DFT results

amorphous SiO₂ with 4.1 OH/nm², reaction O-[C3H9Si]* + Ta(NtBu)(NMe2)3 → O-Ta(NtBu)(NMe2)2* + [C3H9Si]NMe2 (Ta(NtBu)(NMe2)3 = (tert-butylimido)tris(dimethylamido)tantalum) at a full inhibitor layer of (dimethylamino)trimethylsilane (bound by SiMe3(NMe2) + H* → SiC3H9* + C2H7N; 2.8 per nm²), 10 Pa gas pressure, 1.45 nm² cell by transition-state theory on rev-vdW-DF2//r2SCAN+rVV10 (remark: not checked against measurements; from a constrained structure, not a true saddle; one patch of a glass that a learned potential made; the slab has a lower form; with estimated vibrations) → log10 of the net rate per site in s⁻¹, ignoring competing reactions (150 °C) -30.6, log10 of the net rate per site in s⁻¹, ignoring competing reactions (250 °C) -25.6, log10 of the net rate per site in s⁻¹, ignoring competing reactions (350 °C) -22.1
amorphous Al2O3 with 7.2 F per nm², reaction Ru(PhEt)(Et-chd) → Ru(PhEt)* + Et-chd (Ru(PhEt)(Et-chd) = (1-ethyl-1,4-cyclohexadiene)(ethylbenzene)ruthenium), 1.11 nm² cell, gas at 10 Pa by transition-state theory on HSE06-D3(BJ)//r2SCAN+rVV10 (remark: r2SCAN+rVV10 missed its lab check on sticking probabilities; a higher saddle may lie on the way; a lower path may exist; crowded by its periodic images; one patch of a glass that a learned potential made; the saddle may be that of another motion; the slab has a lower form) → log10 of the net rate per site in s⁻¹, ignoring competing reactions (150 °C) -11.1, log10 of the net rate per site in s⁻¹, ignoring competing reactions (250 °C) -6.9, log10 of the net rate per site in s⁻¹, ignoring competing reactions (350 °C) -5.7, log10 of the net rate per site in s⁻¹, ignoring competing reactions (450 °C) -4.8
amorphous HfO₂ with 6.7 OH/nm², reaction O-H* + Hf(NEtMe)4 → O-Hf(NEtMe)3* + HNEtMe (Hf(NEtMe)4 = tetrakis(ethylmethylamido)hafnium) at a full inhibitor layer of bis(dimethylamino)dimethylsilane (bound by SiMe2(NMe2)2 + H* → SiC4H12N* + C2H7N; 1.7 per nm²), 10 Pa gas pressure, 1.19 nm² cell by transition-state theory on ωB97M-V//r2SCAN+rVV10 (remark: not checked against measurements; a surface atom is drawn up, over an unknown barrier; an unconfirmed saddle; one patch of a glass that a learned potential made; with estimated vibrations) → log10 of the net rate per site in s⁻¹, ignoring competing reactions (150 °C) -13.3, log10 of the net rate per site in s⁻¹, ignoring competing reactions (250 °C) -11.8, log10 of the net rate per site in s⁻¹, ignoring competing reactions (350 °C) -10.8
clean copper (111) surface, reaction Ru(dmpd)2 → C14H21Ru* + H* (by C-H scission; Ru(dmpd)2 = bis(2,4-dimethylpentadienyl)ruthenium) at a full inhibitor layer of aniline (bound by aniline → C6H6N* + ½ H2; 5.4 per nm²), 10 Pa gas pressure, 1.48 nm² cell by transition-state theory on rev-vdW-DF2//r2SCAN+rVV10 (remark: not checked against measurements; a surface atom is drawn up, over an unknown barrier; from a constrained structure, not a true saddle; the final products' energy is unknown; with estimated vibrations) → log10 of the net rate per site in s⁻¹, ignoring competing reactions (150 °C) -36.3, log10 of the net rate per site in s⁻¹, ignoring competing reactions (250 °C) -29.5, log10 of the net rate per site in s⁻¹, ignoring competing reactions (350 °C) -24.8